Relaxed structures from a DFT study of an N vacancy near the interface of SiO2 on the polar faces of Al0.25Ga0.75N

They can include metastable forms and reference structures, such as a clean host or a free molecule. Learned potentials proposed many of the starting structures, and made any amorphous part.

A reaction's end (Al20Ga59H7N74O73Si33, charge +2), relaxed in r2SCAN:
266
Lattice="11.4786 0 0 -0.4415 11.4701 0 0.8757 -0.6175 24.9292" pbc="T T T"
N 2.287 8.825 0.431
N 8.492 7.16 0.48
N 4.625 11.048 0.598
N 9.403 4.148 0.684
N 6.24 4.889 0.743
N 3.291 5.715 0.72
N 0.154 6.436 0.695
N 5.424 7.915 0.667
N 1.032 3.387 0.843
N 10.752 9.548 0.841
N 7.801 10.301 0.841
N 1.864 0.404 0.854
N 10.372 1.121 0.921
N 7.229 1.911 0.857
N 4.133 2.711 0.937
Ga 4.081 9.258 1.125
Ga 3.721 0.868 1.191
Ga 8.031 5.397 1.242
Ga 10.287 7.698 1.218
Ga 6.832 0.083 1.257
Ga 11.152 4.694 1.326
Ga 1.909 7.019 1.251
Ga 7.224 8.493 1.286
Al 1.046 10.054 1.258
Al 0.587 1.653 1.442
Ga 9.023 2.388 1.393
Ga 2.776 3.979 1.416
Al 5.018 6.163 1.365
Al 9.496 10.845 1.427
Ga 5.913 3.172 1.488
N 8.038 5.447 3.241
N 10.276 7.718 3.207
N 7.162 8.48 3.25
N 4.105 9.203 3.2
N 1.106 9.982 3.19
N 6.794 0.088 3.284
N 3.714 0.867 3.261
N 0.629 1.642 3.315
N 8.976 2.4 3.347
N 11.174 4.686 3.28
N 5.01 6.219 3.276
N 1.974 7.014 3.252
N 9.449 10.791 3.308
N 5.912 3.203 3.409
N 2.81 3.996 3.358
Ga 4.573 11.014 3.501
Ga 1.938 0.321 3.846
Ga 10.326 1.121 3.918
Ga 7.215 1.883 3.95
Ga 4.127 2.666 3.919
Ga 1.03 3.436 3.938
Ga 9.396 4.211 3.914
Al 6.327 4.978 3.912
Al 3.264 5.751 3.896
Ga 0.163 6.479 3.864
Ga 8.523 7.216 3.888
Al 5.44 7.978 3.854
Al 2.372 8.757 3.866
Ga 10.785 9.492 3.853
Ga 7.676 10.256 3.895
N 1.942 0.332 5.807
N 6.334 4.975 5.814
N 3.243 5.77 5.806
N 0.191 6.456 5.844
N 8.531 7.252 5.847
N 5.428 8.04 5.775
N 2.417 8.755 5.803
N 10.791 9.511 5.808
N 10.318 1.109 5.859
N 7.189 1.841 5.893
N 4.129 2.66 5.869
N 1.001 3.446 5.875
N 9.448 4.22 5.867
N 7.628 10.304 5.864
H 4.636 10.948 6.033
Al 1.92 6.978 6.424
Ga 0.591 1.64 6.484
Ga 9.006 2.42 6.462
Ga 5.912 3.201 6.505
Ga 2.77 3.995 6.464
Al 11.188 4.706 6.457
Ga 8.092 5.47 6.524
Ga 5.023 6.229 6.516
Ga 10.312 7.743 6.471
Ga 7.195 8.499 6.518
Al 4.112 9.102 6.519
Ga 1.055 10.029 6.482
Ga 9.466 10.774 6.458
Al 6.96 0.139 6.562
Ga 3.526 1.014 6.562
N 11.196 4.675 8.338
N 1.941 6.974 8.315
N 6.768 0.11 8.394
N 3.683 0.895 8.441
N 0.664 1.578 8.418
N 8.984 2.385 8.375
N 5.877 3.235 8.447
N 2.823 3.927 8.391
N 10.291 7.78 8.415
N 4.184 9.244 8.375
N 1.079 10.103 8.435
N 9.449 10.769 8.387
N 8.046 5.45 8.472
N 5.068 6.256 8.502
N 7.143 8.486 8.471
Ga 10.317 1.103 8.997
Al 4.134 2.707 8.977
Ga 9.431 4.173 9.031
Ga 0.132 6.47 8.963
Ga 2.37 8.758 8.963
Ga 7.688 10.27 9.043
Al 1.953 0.369 9.099
Ga 7.222 1.934 9.06
Ga 1.038 3.399 9.055
Ga 3.276 5.7 9.055
Ga 8.534 7.242 9.124
Ga 10.787 9.542 9.114
Ga 4.572 11.049 9.062
Al 6.335 4.963 9.153
Al 5.441 8.008 9.185
N 4.097 2.737 10.795
N 10.312 1.123 10.89
N 9.444 4.106 10.933
N 0.167 6.497 10.879
N 2.371 8.689 10.883
N 7.712 10.297 10.942
N 2.014 0.402 11.024
N 7.263 1.923 10.993
N 1.002 3.313 10.992
N 3.209 5.729 11.028
N 4.542 11.034 11.023
N 6.327 4.938 11.102
N 8.549 7.252 11.057
N 10.845 9.592 11.102
N 5.353 8.088 11.156
Al 1.882 6.957 11.252
Ga 6.81 0.117 11.547
Ga 11.205 4.678 11.539
Ga 3.828 1.022 11.578
Al 0.56 1.545 11.587
Al 9.037 2.376 11.578
Ga 5.828 3.094 11.61
Ga 1.197 10.067 11.64
Ga 9.45 10.842 11.599
Ga 2.754 3.9 11.675
Ga 8.173 5.413 11.676
Ga 7.232 8.543 11.714
Al 3.954 9.347 11.686
Ga 4.984 6.217 11.821
Ga 10.344 7.747 11.77
O 5.05 1.95 13.034
O 2.663 9.8 13.113
O 11.718 0.926 13.188
H 2.812 3.788 13.19
O 6.948 -0.066 13.31
O 9.326 2.125 13.262
O 11.41 5.153 13.268
H 10.554 7.865 13.282
O 8.716 5.251 13.377
O 7.528 8.912 13.477
O 4.995 6.003 13.633
O 9.091 11.031 13.74
Si 10.307 1.076 13.985
Si 7.5 10.405 14.07
Si 10.101 5.237 14.202
O 3.272 7.695 14.517
Si 5.194 2.269 14.655
O 6.384 3.399 14.738
Si 3.009 9.277 14.68
O 4.412 10.024 14.893
Si 4.127 6.363 14.951
O 3.724 2.733 15.136
O 10.159 3.988 15.213
O 2.981 5.243 15.245
O 10.109 6.552 15.177
O 10.636 1.451 15.514
O 5.59 1.008 15.565
O 6.916 10.481 15.586
O 1.15 3.24 15.689
Si 2.682 3.758 15.832
O 1.914 9.521 15.833
O 7.751 5.601 15.862
Si 5.361 10.909 15.866
Si 11.067 2.954 16.029
Si 7.112 4.088 16.037
O 5.016 6.631 16.316
Si 8.947 6.672 16.282
O 8.647 8.273 16.508
O 10.944 9.642 16.638
O 8.116 3.025 16.727
O 5.891 4.303 17.087
Si 0.982 9.374 17.174
Si 9.494 9.391 17.344
O 4.839 10.563 17.345
O 2.972 3.781 17.398
O 10.604 3.072 17.585
Si 5.569 5.794 17.637
O 8.65 10.754 17.615
O 9.454 6.176 17.738
O 1.086 7.911 17.909
Si 9.042 2.976 18.071
O 1.449 10.514 18.252
O 6.903 6.296 18.461
O 4.376 5.657 18.708
Si 3.136 4.61 18.754
O 9.894 8.908 18.845
Si 8.482 0.035 18.94
O 8.85 1.594 18.864
Si 8.405 5.785 18.912
Si 4.93 10.999 18.902
O 1.825 5.525 19.001
O 6.91 -0.117 19.131
O 8.542 4.172 19.061
O 4.513 0.888 19.151
Si 1.376 7.052 19.279
Si 1.693 -0.37 19.766
O 3.429 3.438 19.817
O 4.457 9.711 19.789
O 2.099 1.186 19.947
O 2.581 7.815 20.041
Si 3.584 1.855 20.081
Si 9.959 9.839 20.181
O 11.205 10.858 20.205
O 8.877 6.5 20.282
O 11.559 6.882 20.261
O 8.668 10.791 20.259
Si 3.267 9.111 20.712
O 2.17 10.294 20.831
Si 10.169 7.123 21.035
O 10.024 8.714 21.325
O 4.289 1.882 21.542
O 5.805 -0.244 22.049
O 3.647 8.675 22.248
O 10.107 6.445 22.55
Si 5.243 1.154 22.589
O 6.149 8.62 23.149
O 5.344 4.164 23.239
O 1.544 7.297 23.228
O 11.486 4.247 23.281
O 6.437 1.922 23.387
O 10.174 1.894 23.397
O 8.784 4.103 23.388
O 2.747 4.683 23.352
O 7.399 6.227 23.379
O 1.553 0.882 23.484
O 4.679 6.594 23.528
Si 2.68 8.37 23.523
Ga 6.032 10.359 23.459
O 8.207 -0.577 23.609
O 8.722 8.305 23.573
O 10.351 10.331 23.613
Ga 7.022 3.713 23.706
Ga 1.181 5.558 23.653
Si 8.961 6.715 23.657
O 1.965 9.841 23.68
O 4.153 0.588 23.756
Si 10.208 3.445 23.79
Si 4.199 5.063 23.838
Si 6.155 7.21 23.808
Ga 11.284 0.58 23.851
Si 2.703 -0.076 24.011
Si 8.883 9.83 23.988
H 1.937 2.763 24.746
H 11.572 9.024 24.748
H 8.072 1.289 24.759
H 5.122 2.169 24.853

A reaction's end (Al20Ga59H7N74O73Si33, charge +2), relaxed in r2SCAN:
266
Lattice="11.4786 0 0 -0.4415 11.4701 0 0.8757 -0.6175 24.9292" pbc="T T T"
N 2.298 8.825 0.447
N 8.491 7.162 0.486
N 4.622 11.052 0.587
N 9.402 4.147 0.683
N 6.238 4.887 0.745
N 3.292 5.708 0.721
N 0.157 6.436 0.699
N 5.416 7.923 0.686
N 1.034 3.387 0.843
N 10.751 9.549 0.84
N 1.878 0.407 0.865
N 10.375 1.123 0.925
N 7.222 1.894 0.878
N 7.781 10.312 0.856
N 4.131 2.691 0.951
Ga 8.029 5.395 1.238
Ga 10.289 7.699 1.214
Ga 4.088 9.289 1.182
Ga 6.789 0.072 1.324
Ga 3.74 0.843 1.267
Ga 11.153 4.691 1.323
Ga 1.915 7.02 1.25
Ga 7.219 8.497 1.286
Al 1.049 10.056 1.257
Al 0.594 1.65 1.442
Ga 9.019 2.384 1.386
Ga 2.782 3.969 1.415
Al 5.016 6.165 1.366
Al 9.49 10.847 1.418
Ga 5.907 3.168 1.486
N 8.038 5.445 3.24
N 10.275 7.716 3.207
N 4.107 9.228 3.237
N 1.102 9.978 3.19
N 6.773 0.084 3.328
N 3.724 0.854 3.283
N 0.631 1.641 3.315
N 8.983 2.403 3.342
N 11.176 4.685 3.279
N 5.007 6.221 3.278
N 1.975 7.009 3.254
N 7.16 8.475 3.252
N 9.451 10.791 3.304
N 5.91 3.208 3.409
N 2.812 3.992 3.36
Al 5.429 7.984 3.848
Ga 10.787 9.491 3.842
Ga 1.942 0.319 3.851
Ga 10.332 1.122 3.908
Ga 7.221 1.893 3.931
Ga 4.125 2.657 3.927
Ga 1.034 3.433 3.933
Ga 9.399 4.211 3.906
Al 6.323 4.98 3.904
Al 3.263 5.745 3.894
Ga 0.164 6.477 3.855
Ga 8.521 7.214 3.878
Al 2.372 8.753 3.862
Ga 7.678 10.253 3.871
Ga 4.56 11.021 3.856
N 1.953 0.325 5.811
N 6.331 4.98 5.811
N 3.239 5.75 5.808
N 0.185 6.45 5.842
N 8.526 7.246 5.846
N 5.417 8.039 5.778
N 2.395 8.733 5.803
N 10.781 9.507 5.804
N 10.332 1.109 5.857
N 7.208 1.852 5.881
N 4.134 2.629 5.882
N 1.004 3.44 5.874
N 9.45 4.217 5.865
N 7.636 10.289 5.856
Al 6.869 0.105 6.379
Ga 3.708 0.819 6.443
Ga 9.012 2.41 6.439
Al 11.192 4.699 6.443
Al 1.917 6.963 6.413
Ga 9.46 10.781 6.426
Ga 0.631 1.625 6.466
Ga 5.909 3.202 6.471
Ga 2.784 3.952 6.451
Ga 8.09 5.463 6.508
Ga 5.009 6.231 6.502
Ga 10.31 7.74 6.454
Ga 7.184 8.492 6.484
Al 4.097 9.154 6.469
Ga 1.051 10.028 6.456
H 5.93 0.974 8.037
N 6.599 0.223 8.276
N 11.2 4.677 8.332
N 1.93 6.958 8.313
N 3.688 0.869 8.415
N 0.661 1.578 8.412
N 9.013 2.398 8.365
N 5.883 3.226 8.44
N 2.822 3.917 8.388
N 10.279 7.782 8.409
N 4.163 9.215 8.359
N 1.071 10.097 8.425
N 9.444 10.781 8.37
N 8.039 5.446 8.466
N 5.061 6.251 8.499
N 7.122 8.496 8.457
Ga 2.347 8.736 8.944
Ga 10.332 1.112 8.991
Al 4.119 2.683 8.951
Ga 1.04 3.396 9.041
Ga 9.448 4.192 9.022
Ga 3.268 5.686 9.044
Ga 0.126 6.469 8.952
Al 1.957 0.372 9.059
Ga 7.301 2.052 9.107
Al 6.321 4.966 9.142
Ga 8.532 7.223 9.112
Ga 10.797 9.537 9.102
Ga 7.79 10.171 9.062
Ga 4.457 10.968 9.108
Al 5.418 7.997 9.174
N 4.095 2.725 10.778
N 10.306 1.124 10.886
N 9.44 4.109 10.928
N 0.154 6.499 10.871
N 2.361 8.684 10.873
N 7.694 10.307 10.922
N 2.01 0.396 11.005
N 7.268 1.93 11.007
N 0.996 3.312 10.983
N 3.2 5.723 11.024
N 8.533 7.254 11.045
N 4.53 11.018 11.044
N 6.32 4.934 11.097
N 5.339 8.083 11.15
N 10.83 9.592 11.092
Al 1.871 6.95 11.24
Ga 6.793 0.123 11.535
Ga 11.204 4.679 11.535
Ga 3.812 1.022 11.572
Al 0.562 1.543 11.573
Al 9.048 2.383 11.591
Ga 5.811 3.098 11.611
Ga 1.187 10.064 11.621
Ga 9.45 10.85 11.609
Ga 2.749 3.892 11.662
Ga 8.166 5.412 11.673
Ga 7.209 8.532 11.704
Al 3.934 9.328 11.707
Ga 4.972 6.209 11.817
Ga 10.332 7.745 11.762
O 5.054 1.95 13.028
O 2.655 9.781 13.113
O 11.723 0.919 13.175
H 2.814 3.762 13.176
O 6.962 -0.055 13.293
O 9.337 2.128 13.269
O 11.415 5.154 13.263
H 10.525 7.866 13.275
O 8.724 5.252 13.369
O 7.533 8.921 13.453
O 4.997 6.014 13.628
O 9.097 11.031 13.723
Si 10.321 1.076 13.984
Si 7.502 10.409 14.058
Si 10.107 5.236 14.2
O 3.276 7.697 14.536
Si 5.2 2.269 14.654
O 6.389 3.4 14.735
Si 3.003 9.277 14.689
O 4.404 10.034 14.886
Si 4.131 6.36 14.953
O 3.729 2.728 15.131
O 10.168 3.982 15.205
O 2.985 5.237 15.229
O 10.113 6.548 15.176
O 10.65 1.445 15.511
O 5.603 1.007 15.558
O 6.915 10.475 15.569
O 1.157 3.235 15.682
Si 2.687 3.756 15.827
O 1.905 9.528 15.836
O 7.759 5.594 15.858
Si 5.362 10.908 15.864
Si 11.075 2.952 16.027
Si 7.12 4.083 16.039
O 5.022 6.616 16.317
Si 8.951 6.668 16.283
O 8.647 8.268 16.504
O 10.933 9.649 16.64
O 8.126 3.017 16.721
O 5.9 4.293 17.089
Si 0.972 9.382 17.181
Si 9.484 9.389 17.347
O 4.851 10.557 17.342
O 2.98 3.787 17.39
O 10.611 3.071 17.58
Si 5.573 5.783 17.642
O 8.627 10.744 17.614
O 9.459 6.172 17.738
O 1.076 7.92 17.913
Si 9.049 2.97 18.07
O 1.438 10.524 18.253
O 6.909 6.289 18.459
O 4.38 5.648 18.711
Si 3.13 4.611 18.752
O 9.885 8.907 18.846
Si 5.363 -0.465 18.901
Si 8.472 0.034 18.943
O 8.864 1.588 18.86
Si 8.411 5.781 18.914
O 1.82 5.531 18.985
O 6.897 -0.089 19.133
O 4.488 0.888 19.122
O 8.548 4.167 19.057
Si 1.374 7.056 19.281
Si 1.684 -0.372 19.775
O 3.405 3.435 19.811
O 4.448 9.719 19.787
O 2.095 1.18 19.967
O 2.59 7.81 20.032
Si 3.58 1.854 20.078
Si 9.949 9.838 20.185
O 11.191 10.862 20.202
O 8.883 6.496 20.281
O 11.562 6.885 20.269
O 8.653 10.783 20.258
Si 3.265 9.107 20.716
O 2.153 10.277 20.831
Si 10.17 7.123 21.044
O 10.02 8.713 21.327
O 4.323 1.889 21.515
O 5.801 -0.252 22.059
O 3.65 8.668 22.245
Si 5.249 1.155 22.585
O 10.099 6.448 22.555
O 5.348 4.171 23.233
O 1.554 7.302 23.24
O 6.149 8.628 23.16
O 11.484 4.257 23.282
O 2.749 4.683 23.35
O 6.443 1.923 23.383
O 10.183 1.897 23.395
O 8.782 4.104 23.388
O 7.393 6.238 23.395
O 1.555 0.874 23.496
O 4.674 6.599 23.538
Si 2.699 8.37 23.536
Ga 6.024 10.368 23.488
O 8.206 -0.567 23.591
O 8.724 8.313 23.587
O 10.344 10.331 23.636
O 4.147 0.619 23.741
Ga 7.021 3.708 23.708
Ga 1.187 5.562 23.658
Si 8.954 6.724 23.665
O 1.991 9.845 23.692
Si 10.209 3.448 23.788
Si 4.201 5.063 23.839
Si 6.146 7.223 23.826
Ga 11.286 0.581 23.858
Si 2.719 -0.069 24.024
Si 8.867 9.842 24
H 1.941 2.762 24.746
H 11.572 9.024 24.747
H 8.058 1.248 24.78
H 5.107 2.123 24.866

A reaction's end (Al20Ga59H7N74O73Si33, charge +2), relaxed in HSE06:
266
Lattice="11.4786 0 0 -0.4415 11.4701 0 0.8757 -0.6175 24.9292" pbc="T T T"
N 2.297 8.828 0.44
N 8.497 7.169 0.485
N 4.629 11.055 0.617
N 9.408 4.155 0.693
N 6.244 4.892 0.75
N 3.296 5.718 0.727
N 0.161 6.44 0.705
N 5.43 7.92 0.68
N 10.76 9.553 0.849
N 1.874 0.409 0.868
N 10.374 1.128 0.932
N 7.233 1.917 0.871
N 4.139 2.713 0.948
N 1.038 3.391 0.854
N 7.805 10.302 0.858
Ga 4.087 9.263 1.135
Ga 3.727 0.873 1.212
Ga 8.034 5.404 1.243
Ga 10.294 7.703 1.223
Ga 6.837 0.089 1.268
Ga 11.158 4.698 1.332
Ga 1.916 7.024 1.256
Ga 7.229 8.495 1.293
Al 1.054 10.057 1.262
Al 0.591 1.656 1.449
Ga 9.027 2.396 1.401
Ga 2.784 3.982 1.421
Al 5.022 6.166 1.37
Al 9.503 10.85 1.433
Ga 5.916 3.178 1.497
N 8.042 5.451 3.241
N 10.279 7.721 3.211
N 4.11 9.208 3.206
N 1.111 9.984 3.195
N 6.797 0.092 3.293
N 3.72 0.869 3.273
N 0.633 1.645 3.32
N 11.177 4.691 3.284
N 5.013 6.222 3.279
N 1.978 7.017 3.255
N 7.165 8.482 3.254
N 9.453 10.793 3.313
N 8.98 2.405 3.352
N 5.916 3.207 3.415
N 2.814 4 3.362
Ga 4.578 11.016 3.512
Ga 1.943 0.323 3.847
Ga 10.329 1.124 3.916
Ga 4.13 2.672 3.923
Ga 1.033 3.441 3.938
Ga 9.399 4.216 3.915
Al 6.331 4.982 3.913
Al 3.267 5.755 3.898
Ga 0.167 6.482 3.865
Ga 8.525 7.219 3.89
Al 5.442 7.98 3.855
Al 2.378 8.757 3.868
Ga 10.79 9.494 3.852
Ga 7.678 10.259 3.895
Ga 7.22 1.887 3.952
N 1.943 0.334 5.807
N 6.336 4.976 5.813
N 3.245 5.772 5.806
N 0.193 6.459 5.843
N 8.532 7.255 5.846
N 5.432 8.039 5.773
N 2.418 8.756 5.804
N 10.795 9.513 5.805
N 10.319 1.111 5.857
N 7.192 1.845 5.894
N 4.13 2.664 5.871
N 1.004 3.447 5.874
N 9.45 4.223 5.866
N 7.632 10.305 5.863
H 4.637 10.947 6.014
Al 1.921 6.978 6.421
Ga 0.591 1.641 6.478
Ga 9.009 2.422 6.457
Ga 5.913 3.203 6.502
Ga 2.772 3.998 6.46
Al 11.191 4.707 6.452
Ga 8.093 5.473 6.521
Ga 5.026 6.23 6.511
Ga 10.314 7.746 6.467
Ga 7.196 8.501 6.514
Al 4.114 9.096 6.513
Ga 1.057 10.031 6.477
Ga 9.469 10.775 6.452
Al 6.971 0.143 6.56
Ga 3.521 1.022 6.561
N 11.196 4.674 8.332
N 1.943 6.974 8.313
N 6.768 0.111 8.387
N 3.684 0.895 8.436
N 0.665 1.579 8.412
N 8.985 2.385 8.369
N 5.877 3.236 8.442
N 2.823 3.928 8.386
N 10.291 7.781 8.409
N 4.185 9.245 8.366
N 1.079 10.104 8.428
N 9.45 10.769 8.38
N 8.046 5.45 8.466
N 5.069 6.257 8.493
N 7.144 8.487 8.465
Ga 0.131 6.47 8.95
Ga 2.372 8.761 8.95
Ga 10.318 1.103 8.986
Al 4.134 2.708 8.97
Ga 1.038 3.398 9.046
Ga 9.43 4.173 9.022
Ga 3.28 5.699 9.046
Ga 7.688 10.27 9.033
Al 1.953 0.37 9.092
Ga 7.223 1.936 9.05
Al 6.334 4.965 9.149
Ga 8.532 7.241 9.117
Ga 10.787 9.542 9.107
Ga 4.572 11.048 9.051
Al 5.442 8.008 9.176
N 4.097 2.735 10.787
N 10.31 1.119 10.876
N 9.442 4.108 10.922
N 0.168 6.495 10.864
N 2.37 8.691 10.867
N 7.712 10.298 10.93
N 2.015 0.399 11.018
N 7.262 1.922 10.981
N 0.998 3.313 10.981
N 3.209 5.731 11.015
N 8.547 7.25 11.048
N 4.54 11.033 11.01
N 6.323 4.938 11.098
N 5.352 8.087 11.144
N 10.845 9.593 11.092
Al 1.881 6.957 11.219
Ga 6.809 0.116 11.531
Ga 11.202 4.678 11.531
Ga 3.827 1.021 11.559
Al 0.556 1.543 11.57
Al 9.038 2.376 11.56
Ga 5.828 3.092 11.596
Ga 1.196 10.063 11.624
Ga 9.449 10.842 11.59
Ga 2.751 3.901 11.659
Ga 8.172 5.412 11.669
Ga 7.231 8.545 11.698
Al 3.951 9.343 11.671
Ga 4.979 6.22 11.814
Ga 10.344 7.744 11.754
O 5.051 1.965 13.026
O 2.671 9.76 13.107
O 11.711 0.917 13.166
O 9.331 2.129 13.241
H 2.807 3.785 13.178
O 6.934 -0.076 13.292
O 11.392 5.161 13.256
H 10.557 7.859 13.271
O 8.709 5.242 13.37
O 7.53 8.918 13.457
O 4.974 6.038 13.627
O 9.079 11.039 13.713
Si 10.305 1.077 13.962
Si 7.492 10.407 14.049
Si 10.091 5.235 14.195
Si 5.189 2.265 14.649
O 3.259 7.691 14.586
Si 2.996 9.271 14.69
O 6.372 3.397 14.756
O 4.388 10.029 14.914
Si 4.123 6.356 14.962
O 3.717 2.716 15.132
O 10.17 3.988 15.207
O 2.987 5.223 15.234
O 10.088 6.546 15.172
O 10.638 1.45 15.488
O 5.59 1.003 15.55
O 6.91 10.477 15.563
O 1.153 3.227 15.69
Si 2.682 3.746 15.828
O 1.879 9.534 15.819
O 7.744 5.582 15.871
Si 5.361 10.909 15.861
Si 11.069 2.946 16.016
Si 7.11 4.072 16.052
O 5.021 6.589 16.327
Si 8.935 6.657 16.285
O 8.632 8.254 16.52
O 10.916 9.635 16.645
O 8.125 3.013 16.726
O 5.905 4.275 17.116
Si 0.96 9.379 17.167
O 2.975 3.78 17.391
Si 9.47 9.376 17.351
O 4.871 10.574 17.352
O 10.608 3.051 17.572
O 8.613 10.728 17.627
Si 5.573 5.765 17.652
O 9.448 6.159 17.736
O 1.079 7.923 17.911
Si 9.051 2.959 18.067
O 1.423 10.524 18.237
O 6.905 6.271 18.477
O 4.379 5.631 18.721
Si 3.126 4.601 18.751
O 9.876 8.9 18.85
Si 5.372 -0.464 18.908
O 8.86 1.579 18.858
Si 8.41 5.764 18.914
Si 8.47 0.027 18.951
O 1.82 5.526 18.982
O 4.497 0.886 19.143
O 8.558 4.153 19.061
O 6.9 -0.096 19.168
Si 1.376 7.051 19.271
Si 1.678 -0.382 19.757
O 3.395 3.424 19.813
O 4.448 9.72 19.791
O 2.095 1.165 19.962
O 2.597 7.797 20.023
Si 3.574 1.847 20.081
Si 9.948 9.833 20.18
O 11.19 10.853 20.195
O 8.891 6.48 20.278
O 11.568 6.887 20.265
O 8.66 10.784 20.265
Si 3.26 9.098 20.701
O 2.142 10.257 20.808
Si 10.172 7.119 21.032
O 10.018 8.707 21.321
O 4.296 1.882 21.532
O 5.807 -0.231 22.076
O 3.636 8.668 22.238
Si 5.238 1.167 22.595
O 10.099 6.456 22.551
O 5.358 4.196 23.239
O 6.14 8.63 23.178
O 11.485 4.265 23.295
O 1.554 7.303 23.251
O 6.421 1.943 23.395
O 10.188 1.908 23.408
O 8.787 4.109 23.404
O 2.759 4.692 23.365
O 7.402 6.241 23.39
O 1.554 0.88 23.512
O 4.679 6.61 23.548
Si 2.693 8.372 23.53
Ga 6.038 10.37 23.476
O 8.21 -0.571 23.642
O 8.717 8.315 23.584
O 10.349 10.336 23.64
Ga 7.025 3.723 23.71
Ga 1.194 5.563 23.664
Si 8.961 6.727 23.662
O 1.991 9.848 23.695
O 4.149 0.609 23.763
Si 10.213 3.457 23.8
Si 4.208 5.076 23.847
Si 6.159 7.218 23.825
Ga 11.284 0.586 23.864
Si 2.711 -0.07 24.028
Si 8.885 9.834 24.011
H 8.077 1.294 24.775
H 1.942 2.759 24.759
H 11.58 9.036 24.759
H 5.132 2.162 24.865
